Simulation summary

Compound; Case; Functional; Remark; Result
AlCl3 adsorbed on bare Cu2O(111); coverage 0.81 per nm², intact; ωB97M-V//r2SCAN+rVV10; "not checked against measurements; distant slab atoms move, so it may depend on the cell's size; counts from the monomer, though the vapour can be largely dimers; the surface is metastable, as it has a lower form"; adsorption energy, defined as E(adsorbate/surface) − E(surface) − E(free adsorbate) -3.89 eV
AlEt3 adsorbed on hydroxylated monoclinic HfO2(-111), with 2.3 terminal OH and 2.3 bridging OH per nm²; associative (non-dissociative) adsorption at 0.76 nm⁻²; ωB97M-V//r2SCAN+rVV10; "not checked against measurements; counts from the monomer, though the vapour can be largely dimers; a bond of the surface opens"; adsorption energy, defined as E(adsorbate/surface) − E(surface) − E(free adsorbate) -2.28 eV
BCl3 on the GaN(0001) surface with 3/4 ML OH and 1/4 ML H2O on the top Ga atoms; associative (non-dissociative) adsorption at 0.95 nm⁻²; rev-vdW-DF2//r2SCAN+rVV10; "not checked against measurements; the slab has an unscreened polarization field; the surface is metastable, as it has a lower form; at best metastable, as a reacted form is lower in r2SCAN+rVV10; a bond of the surface opens"; adsorption energy, defined as E(adsorbate/surface) − E(surface) − E(free adsorbate) -1.54 eV
CO precursor or reactant on a fluorinated α-Al2O3(0001) surface with 15.3 bridging fluorine atoms per nm²; associative (non-dissociative) adsorption at 0.73 nm⁻²; r2SCAN+rVV10; not checked against measurements; adsorption energy, defined as E(adsorbate/surface) − E(surface) − E(free adsorbate) -0.11 eV
F atom adsorbed on Ru(0001) at a Si precoverage of 15.7 nm⁻²; cell cross-section 1.02 nm^2; rev-vdW-DF2; "this method missed its lab check on clean surfaces; the layer is metastable"; "energy of adsorption (negative = exothermic) -4.97 eV; ΔE_ads relative to the clean surface (positive = weaker adsorption) -0.69 eV"
PH3 on Cu(111); -; RPBE//rev-vdW-DF2; the same calculation in rev-vdW-DF2 missed its lab check; energy of adsorption (negative = exothermic) -0.26 eV
C6H6 on Co(0001); -; rev-vdW-DF2; this method missed its lab check; "energy of adsorption (negative = exothermic) -1.63 eV; E_f (vs. CH4(g), H2(g)) 4.73 eV"
adsorbed NO on Ir(111) with preadsorbed O at 9.7 atoms/nm²; cell cross-section 1.03 nm^2; optB88-vdW//rev-vdW-DF2; "the same calculation in rev-vdW-DF2 missed its lab check on clean surfaces; the layer rearranges into a higher form than its reference, and a lower one may exist; the search may have missed a lower arrangement of the layer"; "energy of adsorption (negative = exothermic) -1.40 eV; ΔE_ads relative to the clean surface (positive = weaker adsorption) 0.75 eV"
Ta(NMe2)5 adsorbed on Si(100)-(2×1), with one Cl on each dimer atom; associative (non-dissociative) adsorption at 0.85 nm⁻²; HSE06-D3//r2SCAN+rVV10; "not checked against measurements; the gap nearly closes, so it's sensitive to the cell and method"; adsorption energy, defined as E(adsorbate/surface) − E(surface) − E(free adsorbate) -0.75 eV
chd adsorbed on Ru/Si-terminated CsCl-type RuSi(110); chd: 1,3-cyclohexadiene; optB88-vdW//rev-vdW-DF2; the same calculation in rev-vdW-DF2 missed its lab check; "energy of adsorption (negative = exothermic) -1.41 eV; E_f (vs. CH4(g), H2(g)) 5.09 eV"
ZnEt2 adsorbed on bare InP(110); associative (non-dissociative) adsorption at 0.68 nm⁻²; rev-vdW-DF2//r2SCAN+rVV10; the same calculation in r2SCAN+rVV10 missed its lab check; adsorption energy, defined as E(adsorbate/surface) − E(surface) − E(free adsorbate) -0.81 eV
BCl3 adsorbed on germanium (100)-(2×1) with one OH and one H on every dimer, the OH groups lined up on the same side of the row; associative (non-dissociative) adsorption at 0.78 nm⁻²; rev-vdW-DF2//r2SCAN+rVV10; "not checked against measurements; at best metastable, as a reacted form is lower in r2SCAN+rVV10"; adsorption energy, defined as E(adsorbate/surface) − E(surface) − E(free adsorbate) -1.36 eV
B(OEt)3 adsorbed on α-cristobalite SiO2(101) with 4.9 single silanols per nm²; coverage 0.61 per nm², intact; HSE06-D3//r2SCAN+rVV10; the same calculation in r2SCAN+rVV10 missed its lab check; adsorption energy, defined as E(adsorbate/surface) − E(surface) − E(free adsorbate) -1.03 eV
SiCl3N(CH3)2/C54-TiSi2(131) (Si/Ti-terminated, axis convention a < b < c); -; r2SCAN+rVV10//rev-vdW-DF2; the same calculation in rev-vdW-DF2 missed its lab check; "energy of adsorption (negative = exothermic) -1.27 eV; formation energy against CH4(g), NH3(g), SiH4(g), HCl(g) and H2(g) -2.28 eV"
NH3 adsorbed on fluorinated rutile SnO2(110) with 4.7 terminal and 4.7 bridging F per nm²; associative (non-dissociative) adsorption at 0.78 nm⁻²; ωB97M-V//r2SCAN+rVV10; "not checked against measurements; depends on the slab's thickness"; adsorption energy, defined as E(adsorbate/surface) − E(surface) − E(free adsorbate) -1.21 eV
HCl adsorption on fluorinated bixbyite Y2O3(111), F coverage 9.3 nm⁻²; associative (non-dissociative) adsorption at 0.52 nm⁻²; ωB97M-V//r2SCAN+rVV10; "not checked against measurements; one of several forms of this termination; at best metastable, as a reacted form is lower in r2SCAN+rVV10; a bond of the surface opens"; adsorption energy, defined as E(adsorbate/surface) − E(surface) − E(free adsorbate) -0.43 eV